DFT results

Crystal  Case  Theory  Remark  Result
the reaction Si2H6* → 2 SiH3* on Si-terminated PtSi(011) (axes b < a < c) precovered with 5.1 F per nm²  1.58 nm² cell  harmonic transition-state theory on rev-vdW-DF2  this method missed its lab check on clean surfaces' barriers; only an estimate, as no saddle converged  log10 of the backward rate constant in s⁻¹ (300 °C, per site at unit coverages) -6.8; log10 of the reaction probability per collision from the gas (300 °C, if the layer doesn't block it) -17.0
bare TiN(100)  C atom (in C2H5; bonded to 3 H and C; one of 2 alike) of the adsorbed product of the step ZnEt* → Zn* + Et* (earlier: ZnEt2 dissociates at its bond to Et), coverage 0.86 per nm²  RPBE ΔSCF on r2SCAN+rVV10 geometries  not checked against measurements; the product may have lower forms  core-level C 1s binding-energy shift (relative to C bonded to 3 H and C in gaseous ZnEt2, after adding the adsorbate-free surface's work function) -2.71 eV